crystal, symmetry, case, functional, magnetic moment [μB per atom]
GaCoRuV(110) surface, No. 216, t_film = 8.2 Å, PBEsol, 0.00